{"formula": "Sn2Ge3C3", "sg": "Pm", "xc": "LDA", "remark": "doubtful: it relaxed to a cell whose proportions differ from the given one's by over 8%", "Fermi-level density of states [states/eV per atom]": 0.155}
{"formula": "orthorhombic Hf3CoNi2P3", "sg": "Amm2", "xc": "r2SCAN", "Fermi-level density of states [states/eV per atom]": 0.538}
{"formula": "cubic Si4Ge3C", "sg": "P-43m", "case": "uniaxially strained by -1.5% along [111]", "xc": "GFN1-xTB (tight binding)", "Fermi-level density of states [states/eV per atom]": 0.103, "total energy per atom referenced to zero strain [meV atom⁻¹]": 2.048, "applied uniaxial stress (σ > 0 for tension) [GPa]": -2.205}
{"formula": "MgCoAu", "sg": "Amm2", "case": "at 10 GPa", "xc": "r2SCAN", "Fermi-level density of states [states/eV per atom]": 0.480, "spin polarisation of the electronic states near the Fermi level [%]": -35.93, "largest atomic spin magnetic moment [μB]": 1.819}
{"formula": "cubic Pr2MnTiO6", "sg": "Fm-3m", "xc": "PBEsol", "remark": "not the ground state; doubtful", "Fermi-level density of states [states/eV per atom]": 2.244, "spin polarisation of the electronic states near the Fermi level [%]": 76.23}
{"formula": "hexagonal MoP (molybdenum monophosphide)", "sg": "P6_3/mmc", "case": "uniaxially strained by +3% along [1-100]", "xc": "PBE", "remark": "doubtful", "Fermi-level density of states [states/eV per atom]": 0.489}
{"formula": "Heusler MgNi2In", "case": "-0.75% (001) biaxial strain", "xc": "PBE", "Fermi-level density of states [states/eV per atom]": 0.599, "average electron speed at the Fermi level [10⁵ m/s]": 5.884, "total energy per atom referenced to zero strain [meV atom⁻¹]": 0.286, "average in-plane stress (tensile positive) [GPa]": -0.418}
{"formula": "monoclinic TaVGe2Si2", "sg": "Cm", "xc": "PBEsol", "Fermi-level density of states [states/eV per atom]": 0.336}
{"formula": "orthorhombic GaAlNP", "sg": "Pmm2", "case": "uniaxially strained by +1% along [100]", "xc": "PBE", "Fermi-level density of states [states/eV per atom]": 0.017, "total energy per atom referenced to zero strain [meV atom⁻¹]": 0.847, "applied uniaxial stress (σ > 0 for tension) [GPa]": 1.830}
{"formula": "rhombohedral ordered PtSi0.25Ge0.75", "sg": "R3", "xc": "r2SCAN+rVV10", "Fermi-level density of states [states/eV per atom]": 0.210}
{"formula": "orthorhombic PtPdGeSi", "sg": "Pmn2_1", "case": "in the PtNiGeSi lattice", "xc": "PBE", "Fermi-level density of states [states/eV per atom]": 0.256}
{"formula": "trigonal TaV2MoCN3", "sg": "P3m1", "xc": "PBE", "Fermi-level density of states [states/eV per atom]": 0.281}
{"formula": "orthorhombic NbGe2 (niobium digermanide)", "sg": "Fddd", "xc": "PBE", "Fermi-level density of states [states/eV per atom]": 0.433}
{"formula": "TiMo3N4", "sg": "P-6m2", "xc": "r2SCAN", "Fermi-level density of states [states/eV per atom]": 0.440}
{"formula": "trigonal WNbS2Se2", "sg": "P3m1", "xc": "PBE+D3(BJ)", "Fermi-level density of states [states/eV per atom]": 0.487}
{"formula": "hexagonal NiCu", "sg": "P-6m2", "xc": "PBEsol", "Fermi-level density of states [states/eV per atom]": 0.772, "average electron speed at the Fermi level [10⁵ m/s]": 3.787, "relative energy E_rel vs. the CuPt-type polymorph [meV atom⁻¹]": 14.16}